{"compound": "Ba2NdSbO6", "space_group": "R-3, no. 148", "system": "substitutional fluorine impurity at the oxygen site", "method": "r2SCAN with HSE06 band edges", "remark": "4f levels left out", "(+/-) CTL above the VBM [eV]": 4.17, "(+/-) CTL below the CBM [eV]": 1.55}